{"compound": "rhombohedral LAO", "system": "complex formed by a N-on-O substitution and an O monovacancy, charge -1, atom: O with 2 Al at 1.88 to 1.92 Å and 4 La at 2.52 to 2.81 Å, 2.7 Å from the defect", "method": "r²SCAN", "ground-state Bader charge of O [e]": -1.56, "change in O Bader charge relative to the perfect crystal [e]": -0.01}
{"compound": "hydroxylated hexagonal La2O3(0001), with 10.0 OH per nm²", "system": "surface O atom (bonded to 3 La, and to Al of the adsorbate; 0.3 Å below the adsorbate-free surface's top heavy atom) beside the adsorbed product of the step O-H* + AlMe3 → O-AlMe2* + CH4, coverage 0.83 per nm²", "method": "r2SCAN on r2SCAN+rVV10 geometries", "remark": "one of several forms of this termination; the surface is metastable, as it has a lower form; the product may have lower forms", "ground-state Bader charge of O [e]": -1.51}